Compound; Space group; System; Theory; Result
B2NP; R3m, rhombohedral; +1.5% equibiaxial strain in (10-10); r2SCAN meta-GGA; "total energy per atom referenced to zero strain 6.660 meV per atom; average of the two in-plane principal stresses (tension taken as positive) 8.159 GPa"
YCuZn4; R3m; -; SevenNet-l3i5 (machine-learned potential); lowest optical phonon frequency at Γ (imaginary shown as negative) 38.40 cm^-1
Ca2H3Cl; P-3m1, trigonal; -; SevenNet-0 (machine-learned potential); volume per atom 14.2 Å³/atom
Hf3TaC4; I4/mmm; -; BEEF-vdW; volume per atom 12.2 Å³/atom